Calculated properties

| Formula | System | Method | Remark | ΔΔE_TS (covered − clean, each vs. gas phase) [eV] |
|---|---|---|---|---|
| the reaction Ir(MeCp)(cod)* → Ir(cod)* + (MeCp)* on Ir(211) precovered with 7.7 O per nm² | 1.82 nm² cell, cod: 1,5-cyclooctadiene | RPBE//rev-vdW-DF2 | it binds differently on the clean surface | 2.62 |
| step CH3OH* + F* → CH3O* + HF* on Mo(321) with a preadsorbed F coverage of 10.8 nm⁻² | surface cell area 1.11 nm² | optB88-vdW//rev-vdW-DF2 | the same calculation in rev-vdW-DF2 missed its lab check on clean surfaces' barriers; it binds differently on the clean surface | 1.14 |
| the reaction Ru(C2H5)Cp(CO)2* → Ru(CH3CH)Cp(CO)2* + H* on Ru(10-15) precovered with 4.1 C2H5 per nm² | 1.69 nm² cell | r2SCAN+rVV10//rev-vdW-DF2 | the same calculation in rev-vdW-DF2 missed its lab check on clean surfaces' barriers; it binds differently on the clean surface | 0.85 |
| the reaction Si3H8* → SiH3SiH2SiH2* + H* on Si-terminated MnP-type RhSi(011) (axes b < a < c) precovered with 12.6 Si per nm² | 1.58 nm² cell | r2SCAN+rVV10//rev-vdW-DF2 | the same calculation in rev-vdW-DF2 missed its lab check on clean surfaces' barriers; the search may have missed a lower arrangement of the layer; the clean surface was searched harder than the layer; it binds differently on the clean surface | 1.04 |
| reaction Rh(MeCp)(chd)* → Rh(cyclo[CH2CHCHCHCHCH])(MeCp)* + H* on Rh(211) precovered with 1.7 (MeCp) per nm² | 1.78 nm² cell, chd: 1,3-cyclohexadiene | r2SCAN+rVV10//rev-vdW-DF2 | the same calculation in rev-vdW-DF2 missed its lab check on clean surfaces' barriers; the layer has a lower arrangement that the search missed; the barrier may be too high, as the path starts above the reactants' lowest state; the saddle has no imaginary mode on a rigid slab; DFT didn't follow the whole path; the slab's lower magnetic state isn't used; the clean surface's value is doubtful | 1.48 |
| reaction ScCp2Cl* → ScCp2* + Cl* on Al/Sc-terminated Al3Sc(111) precovered with 15.3 Al per nm² | surface cell area 2.03 nm² | optB88-vdW//rev-vdW-DF2 | the same calculation in rev-vdW-DF2 missed its lab check on clean surfaces' barriers; the surface itself rearranges; the layer rearranges into a higher form than its reference, and a lower one may exist; only an estimate, as no saddle converged; it binds differently on the clean surface | 0.07 |
| the reaction Al(CH3CH(CH2)CH3)3* → Al(CH3CH(CH2)CH3)2* + CH3CH(CH2)CH3* on Al/Ni-terminated NiAl(110) precovered with 1.2 acac per nm² | 1.64 nm² cell, acac: acetylacetonate | optB88-vdW//rev-vdW-DF2 | the same calculation in rev-vdW-DF2 missed its lab check on clean surfaces' barriers; the saddle has no imaginary mode on a rigid slab; the clean surface's value is doubtful | -0.04 |
| reaction Ru(chd)(CO)3* → Ru(cyclo[CH2CHCHCHCHCH])(CO)3* + H* on Al-terminated RuAl(100) precovered with 1.9 CH3CH(CH2)CH3 per nm² | 1.61 nm² cell, chd: 1,3-cyclohexadiene | r2SCAN+rVV10//rev-vdW-DF2 | the same calculation in rev-vdW-DF2 missed its lab check on clean surfaces' barriers; it binds differently on the clean surface | 0.18 |
| reaction AlH(CH3)2* → Al(CH3)2* + H* on Al-terminated θ-CuAl2(001) precovered with 2.2 hfac per nm² | 1.83 nm² cell, hfac: hexafluoroacetylacetonate | optB88-vdW//rev-vdW-DF2 | the same calculation in rev-vdW-DF2 missed its lab check on clean surfaces' barriers; the layer has a lower arrangement that the search missed; counts from the reactant's rearranged layer; the search may have missed a lower arrangement of the layer; the clean surface's cell may differ in width | 0.17 |
| scission of Ti(C6H6)2* into Ti(C6H6)* and C6H6* on Si-terminated TiSi2 (111) in the C54 structure, precovered with 3.9 N(CH3)2 per nm² | surface cell area 1.82 nm² | RPBE//rev-vdW-DF2 | the barrier may be too high, as the path starts above the reactants' lowest state; the layer rearranges into a higher form than its reference, and a lower one may exist; the search may have missed a lower arrangement of the layer; DFT didn't follow the whole path; it binds differently on the clean surface; the clean surface's value is doubtful | 3.07 |
| reaction Co(tmeda)Cl2* → Co(tmeda)Cl* + Cl* on Co/Si-terminated CoSi(100) precovered with 5.1 CH3 per nm² | 1.56 nm² cell, tmeda: tetramethylethylenediamine | RPBE//rev-vdW-DF2 | the barrier may be too high, as the path starts above the reactants' lowest state; the clean surface was searched harder than the layer; it binds differently on the clean surface | 2.55 |